First-principles data

According to DFT (r2SCAN), BNiRh2Sc [P4/mmm] ((110) in-plane biaxial strain of -1.5%) has a strain perpendicular to the (110) plane of 1.298 %.